CHCC/Co(0001) adsorption system | rev-vdW-DF2 | net atoms-in-molecules (AIM) charge of the adsorbate -1.07 e | ΔΦ_ads at an area of 0.85 nm² per adsorbate -0.24 eV | maximum harmonic vibrational wavenumber of the adsorbate 2987 cm⁻¹
CHCHCHC adsorbed on Si-terminated t-MoSi₂(112) | rev-vdW-DF2 | net atoms-in-molecules (AIM) charge of the adsorbate -2.30 e | ΔΦ_ads at an area of 1.24 nm² per adsorbate -0.25 eV | maximum harmonic vibrational wavenumber of the adsorbate 3072 cm⁻¹
SiMe4 adsorbed on hydroxylated monoclinic HfO2(-111), with 2.3 terminal OH, 2.3 bridging OH and 2.3 H2O per nm², molecularly adsorbed at 0.76 per nm² | r2SCAN+rVV10 | net QTAIM charge of the adsorbate 0.02 e | VL shift upon adsorption -0.19 eV
adsorbed Ru(CO) on Ru(0001) with preadsorbed O at 11.8 atoms/nm², slab cell with a surface area of 1.02 nm² | rev-vdW-DF2 | net atoms-in-molecules (AIM) charge of the adsorbate 0.74 e | Δφ on adsorption -0.28 eV | maximum harmonic vibrational wavenumber of the adsorbate 1979 cm⁻¹
Si-terminated IrSi(011) slab (axes b < a < c) carrying adsorbed SiCH₂CHCH₂ | rev-vdW-DF2 | net atoms-in-molecules (AIM) charge of the adsorbate -0.40 e | ΔΦ_ads at an area of 1.57 nm² per adsorbate -0.36 eV | maximum harmonic vibrational wavenumber of the adsorbate 2998 cm⁻¹
SiMe3Cl adsorbed on fluorinated α-Al2O3(0001), with 15.3 bridging F per nm², molecularly adsorbed at 0.73 per nm² | r2SCAN+rVV10 | net QTAIM charge of the adsorbate 0.03 e | VL shift upon adsorption -0.23 eV
SiH2(NEt2)2 adsorbed on Si(100)-(2×1), with one H on each dimer atom, coverage 0.42 per nm², intact | r2SCAN+rVV10 | net QTAIM charge of the adsorbate 0.00 e | VL shift upon adsorption -0.19 eV
HfF4 adsorbed on bare W(110), coverage 0.88 per nm², intact | r2SCAN+rVV10 | net QTAIM charge of the adsorbate -0.66 e | ΔΦ 0.12 eV
CNC(CH₂)NC/Rh(111) adsorption system | rev-vdW-DF2 | net atoms-in-molecules (AIM) charge of the adsorbate -0.59 e | ΔΦ_ads at an area of 1.01 nm² per adsorbate -0.30 eV | maximum harmonic vibrational wavenumber of the adsorbate 3200 cm⁻¹
Sn(NMe2)4 adsorbed on bare Ir(111), molecularly adsorbed at 0.98 per nm² | r2SCAN+rVV10 (remark: partly dissociated, with a bond stretched by over 18%; at best metastable, as a reacted form is lower in r2SCAN+rVV10) | net QTAIM charge of the adsorbate 0.10 e | ΔΦ -1.40 eV
SiF4 adsorbed on α-cristobalite SiO2(101) with 2.4 OSiMe3 and 2.4 OH per nm², coverage 0.61 per nm², intact | r2SCAN+rVV10 (remark: one of several forms of this termination; at best metastable, as a reacted form is lower in r2SCAN+rVV10) | net QTAIM charge of the adsorbate -0.04 e | VL shift upon adsorption 0.09 eV
Mo₂N(001) slab (β phase, Mo/N termination) with Mo(HF)N adsorbed | rev-vdW-DF2 (remark: some starts fell apart, so it may be short-lived) | net atoms-in-molecules (AIM) charge of the adsorbate -0.56 e | ΔΦ_ads at an area of 1.08 nm² per adsorbate 0.14 eV | maximum harmonic vibrational wavenumber of the adsorbate 2265 cm⁻¹